DFT results

At the LC-ωPBE-D3(BJ)/SMD//B3LYP-D4 level, the process H₂O + Si(SiH₃)(OSiH₃)₃ → Si(OH)(OSiH₃)₃ + SiH₄ in the aqueous phase (undissociated molecules at 1 mol/L in pure water, no explicit solvent) (remark: checked against only a few measurements) shows a free-energy change ΔG from reactants to products at 25 °C of -110.3 kJ/mol. According to PBE0-D3(BJ)/SMD//B3LYP-D4, HBr + Hf(OH)₃(OHf(OH)₃) → HfBr(OH)₃ + Hf(OH)₄ (in water) (undissociated molecules at 1 mol/L in pure water, no explicit solvent) (remark: checked against only a few measurements) has a free-energy change ΔG from reactants to products at 25 °C of -38.7 kJ/mol. According to ωB97M-V/C-PCM//B3LYP-D4, the aqueous reaction H2O + GeCl2(OH)(OGeH3) → GeH3(OH) + GeCl2(OH)2 (undissociated molecules at 1 mol/L in pure water, no explicit solvent) (remark: checked against only a few measurements) has a free-energy change ΔG from reactants to products at 25 °C of 0.9 kJ/mol. At the PBE0-D3(BJ)/SMD//B3LYP-D4 level, HCl + Zr(OH)₃(NHZr(OH)₃) → Zr(OH)₃(NH₂) + ZrCl(OH)₃ (in water) (undissociated molecules at 1 mol/L in pure water, no explicit solvent) (remark: checked against only a few measurements) shows a free-energy change ΔG from reactants to products at 25 °C of -115.6 kJ/mol. According to DLPNO-CCSD(T)/CBS//B3LYP-D4 plus ωB97M-V/SMD solvation, the aqueous reaction HCl + Hf(OH)3(OHf(OH)3) → HfCl(OH)3 + Hf(OH)4 (undissociated molecules at 1 mol/L in pure water, no explicit solvent) (remark: checked against only a few measurements) has a free-energy change ΔG from reactants to products at 25 °C of -29.2 kJ/mol. At the ωB97M-V/SMD//B3LYP-D4 level, the aqueous reaction HF + Si(OH)3(OSiF(OSi(OH)3)2) → Si(OH)4 + Si(OH)3(OSiF2(OSi(OH)3)) (undissociated molecules at 1 mol/L in pure water, no explicit solvent) (remark: checked against only a few measurements; the continuum hydrates HF too weakly) shows a free-energy change ΔG from reactants to products at 25 °C of -15.2 kJ/mol and an electronic energy difference ΔEel (products minus reactants) of 5.0 kJ/mol. According to DLPNO-CCSD(T)/CBS//B3LYP-D4 plus ωB97M-V/SMD solvation, the aq. reaction yielding NH₃ + SiF₂(NH₂)(OP(O)(OH)₂) from SiF₂(NH₂)₂ + H₃PO₄ (undissociated molecules at 1 mol/L in pure water, no explicit solvent) (remark: checked against only a few measurements) has a free-energy change ΔG from reactants to products at 25 °C of -27.3 kJ/mol. At the r2SCAN-D4/SMD//B3LYP-D4 level, the process H₂O + Si(OH)(OSiH₃)(NHSiH₃)₂ → SiH₃(OH) + Si(OH)₂(NHSiH₃)₂ in the aqueous phase (undissociated molecules at 1 mol/L in pure water, no explicit solvent) (remark: checked against only a few measurements) shows a free-energy change ΔG from reactants to products at 25 °C of 7.0 kJ/mol. At the r2SCAN-D4/SMD//B3LYP-D4 level, the aqueous reaction H2O + AlCl2(AsH2)(H2O) → AsH3 + AlCl2(OH)(H2O) (undissociated molecules at 1 mol/L in pure water, no explicit solvent) (remark: checked against only a few measurements) shows a free-energy change ΔG from reactants to products at 25 °C of -82.5 kJ/mol. According to PBE0-D3(BJ)/SMD//B3LYP-D4, the process H₂O + GeF(GeH₃)₃ → GeH₄ + GeF(OH)(GeH₃)₂ in the aqueous phase (undissociated molecules at 1 mol/L in pure water, no explicit solvent) (remark: checked against only a few measurements) has a free-energy change ΔG from reactants to products at 25 °C of -0.2 kJ/mol. At the LC-ωPBE-D3(BJ)/SMD//B3LYP-D4 level, HF + Hf(NH₂)₃(NHHf(NH₂)₃) → HfF(NH₂)₃ + Hf(NH₂)₄ (in water) (undissociated molecules at 1 mol/L in pure water, no explicit solvent) (remark: checked against only a few measurements; the continuum hydrates HF too weakly) shows a free-energy change ΔG from reactants to products at 25 °C of -120.9 kJ/mol. At the LC-ωPBE-D3(BJ)/SMD//B3LYP-D4 level, the aq. reaction yielding NH₃ + Ti(OH)₃(OP(O)(OH)₂) from H₃PO₄ + Ti(OH)₃(NH₂) (undissociated molecules at 1 mol/L in pure water, no explicit solvent) (remark: checked against only a few measurements) shows a free-energy change ΔG from reactants to products at 25 °C of -23.8 kJ/mol. At the LC-ωPBE-D3(BJ)/SMD//B3LYP-D4 level, the aqueous reaction H2O2 + SiH2(OH)(PH2) → H2O + SiH2(OH)(OPH2) (undissociated molecules at 1 mol/L in pure water, no explicit solvent) (remark: checked against only a few measurements) shows a free-energy change ΔG from reactants to products at 25 °C of -389.7 kJ/mol. According to ωB97M-V/C-PCM//B3LYP-D4, the process SiH₂F(SiH₃) + H₂O → HF + SiH₂(OH)(SiH₃) in the aqueous phase (undissociated molecules at 1 mol/L in pure water, no explicit solvent) (remark: checked against only a few measurements) has a free-energy change ΔG from reactants to products at 25 °C of 29.2 kJ/mol. At the r2SCAN-D4/SMD//B3LYP-D4 level, the reaction HCl + In(OH)₂(OGa(OH)₂(H₂O))(H₂O) → Ga(OH)₃(H₂O) + InCl(OH)₂(H₂O) in water (undissociated molecules at 1 mol/L in pure water, no explicit solvent) (remark: checked against only a few measurements) shows a free-energy change ΔG from reactants to products at 25 °C of -50.2 kJ/mol. At the DLPNO-CCSD(T)/CBS//B3LYP-D4 plus ωB97M-V/SMD solvation level, the aqueous reaction HOOCCOOH + In(OH)2(OIn(OH)2(H2O))(H2O) → In(OH)2(OC(O)(C(O)(OH)))(H2O) + In(OH)3(H2O) (undissociated molecules at 1 mol/L in pure water, no explicit solvent) (remark: checked against only a few measurements) shows a free-energy change ΔG from reactants to products at 25 °C of -10.6 kJ/mol. At the DLPNO-CCSD(T)/CBS//B3LYP-D4 plus ωB97M-V/SMD solvation level, Si(OH)₂(CH₃)(OSiH₃) + H₃PO₄ → Si(OH)₂(CH₃)(OP(O)(OH)₂) + SiH₃(OH) in water (undissociated molecules at 1 mol/L in pure water, no explicit solvent) (remark: checked against only a few measurements) shows a free-energy change ΔG from reactants to products at 25 °C of 5.8 kJ/mol. At the LC-ωPBE-D3(BJ)/SMD//B3LYP-D4 level, HCl + Hf(OH)₃(NHHf(OH)₃) → Hf(OH)₃(NH₂) + HfCl(OH)₃ (in water) (undissociated molecules at 1 mol/L in pure water, no explicit solvent) (remark: checked against only a few measurements) shows a free-energy change ΔG from reactants to products at 25 °C of -99.0 kJ/mol. At the ωB97M-V/C-PCM//B3LYP-D4 level, the process SiHF₂(GeH₃) + H₂O → SiF₂(OH)(GeH₃) + H₂ in the aqueous phase (undissociated molecules at 1 mol/L in pure water, no explicit solvent) (remark: checked against only a few measurements) shows a free-energy change ΔG from reactants to products at 25 °C of -102.7 kJ/mol. At the r2SCAN-D4/SMD//B3LYP-D4 level, the process H₂O₂ + GeF₂(SiH₃)₂ → H₂O + GeF₂(SiH₃)(OSiH₃) in the aqueous phase (undissociated molecules at 1 mol/L in pure water, no explicit solvent) (remark: checked against only a few measurements) shows a free-energy change ΔG from reactants to products at 25 °C of -440.8 kJ/mol. At the DLPNO-CCSD(T)/CBS//B3LYP-D4 plus ωB97M-V/SMD solvation level, the aqueous reaction HF + H16O2Si10 (SMILES O[Si]1(O)[SiH]2[SiH2][SiH]3[SiH2][SiH]([SiH2]2)[SiH2][SiH]1[SiH2]3) → H17FO2Si10 (SMILES O[Si](O)(F)[SiH]1[SiH2][SiH]2[SiH2][SiH2][SiH2][SiH]([SiH2]2)[SiH2]1) (undissociated molecules at 1 mol/L in pure water, no explicit solvent) (remark: checked against only a few measurements; the continuum hydrates HF too weakly) shows a free-energy change ΔG from reactants to products at 25 °C of -101.7 kJ/mol. According to r2SCAN-D4/SMD//B3LYP-D4, the aqueous reaction H2O + Si(OH)3(OSi(OH)2(NHSiH3)) → SiH3(NH2) + Si(OH)3(OSi(OH)3) (undissociated molecules at 1 mol/L in pure water, no explicit solvent) (remark: checked against only a few measurements) has a free-energy change ΔG from reactants to products at 25 °C of -35.7 kJ/mol. According to LC-ωPBE-D3(BJ)/SMD//B3LYP-D4, the process H₂O₂ + GeH(GeH₃)(SiH₃)₂ → H₂O + GeH(SiH₃)₂(OGeH₃) in the aqueous phase (undissociated molecules at 1 mol/L in pure water, no explicit solvent) (remark: checked against only a few measurements) has a free-energy change ΔG from reactants to products at 25 °C of -327.6 kJ/mol. At the ωB97M-V/SMD//B3LYP-D4 level, the process H₂O₂ + SiH(OH)₂(SiH₃) → H₂O + Si(OH)₃(SiH₃) in the aqueous phase (undissociated molecules at 1 mol/L in pure water, no explicit solvent) (remark: checked against only a few measurements) shows a free-energy change ΔG from reactants to products at 25 °C of -448.6 kJ/mol and an electronic energy difference ΔEel (products minus reactants) of -467.0 kJ/mol. According to LC-ωPBE-D3(BJ)/SMD//B3LYP-D4, the process HF + TiF₃(NH₂) → NH₃ + TiF₄ in the aqueous phase (undissociated molecules at 1 mol/L in pure water, no explicit solvent) (remark: checked against only a few measurements; the continuum hydrates HF too weakly) has a free-energy change ΔG from reactants to products at 25 °C of -84.0 kJ/mol. According to r2SCAN-D4/SMD//B3LYP-D4, the process HCl + SiF₃(NHSiH₃) → SiF₃Cl + SiH₃(NH₂) in the aqueous phase (undissociated molecules at 1 mol/L in pure water, no explicit solvent) (remark: checked against only a few measurements) has a free-energy change ΔG from reactants to products at 25 °C of -2.5 kJ/mol. According to PBE0-D3(BJ)/SMD//B3LYP-D4, the aqueous reaction H2O + H4O7Si4 (SMILES O[Si]12O[SiH]3O[SiH](O[SiH](O3)O1)O2) → H6O8Si4 (SMILES O[SiH]1O[SiH]2O[SiH](O1)O[Si](O)(O)O2) (undissociated molecules at 1 mol/L in pure water, no explicit solvent) (remark: checked against only a few measurements) has a free-energy change ΔG from reactants to products at 25 °C of -48.8 kJ/mol. According to ωB97M-V/C-PCM//B3LYP-D4, the reaction of [BF₂(OH)₂]⁻ with H₂O in water to give [BF(OH)₃]⁻ and HF (undissociated molecules at 1 mol/L in pure water, no explicit solvent) (remark: ωB97M-V favors borates' fluorination far too much, to judge by measurements) has a free-energy change ΔG from reactants to products at 25 °C of 57.0 kJ/mol. According to r2SCAN-D4/SMD//B3LYP-D4, the process HF + Si(SiH₃)₂(OSiH₃)₂ → SiF(SiH₃)(OSiH₃)₂ + SiH₄ in the aqueous phase (undissociated molecules at 1 mol/L in pure water, no explicit solvent) (remark: checked against only a few measurements; the continuum hydrates HF too weakly) has a free-energy change ΔG from reactants to products at 25 °C of -159.4 kJ/mol. At the DLPNO-CCSD(T)/CBS//B3LYP-D4 plus ωB97M-V/SMD solvation level, the process H₂O + GeH(GeH₃)₂(SiH₃) → H₂ + Ge(OH)(GeH₃)₂(SiH₃) in the aqueous phase (undissociated molecules at 1 mol/L in pure water, no explicit solvent) (remark: checked against only a few measurements) shows a free-energy change ΔG from reactants to products at 25 °C of 15.3 kJ/mol. At the LC-ωPBE-D3(BJ)/SMD//B3LYP-D4 level, HCl + Si(OH)₃(OSiF(OH)₂) → SiFCl(OH)₂ + Si(OH)₄ (in water) (undissociated molecules at 1 mol/L in pure water, no explicit solvent) (remark: checked against only a few measurements) shows a free-energy change ΔG from reactants to products at 25 °C of 18.8 kJ/mol. At the PBE0-D3(BJ)/SMD//B3LYP-D4 level, the aqueous reaction H2O2 + Sn(OH)3(NHSn(OH)3) → Sn(OH)3(OOH) + Sn(OH)3(NH2) (undissociated molecules at 1 mol/L in pure water, no explicit solvent) (remark: checked against only a few measurements) shows a free-energy change ΔG from reactants to products at 25 °C of 2.9 kJ/mol.